HISS gives a Ga vacancy with added H near the interface of amorphous SiO2 on amorphous InGaZnO4 (2.6 Å into the amorphous InGaZnO4 from interface 1) (remark: one site in one model; the defect moves or rebonds away from this site; includes a wider rearrangement of the stack; not checked against measurements) an energy released on binding a free H atom, with the defect in charge state +2 both before and after of 5.46 eV.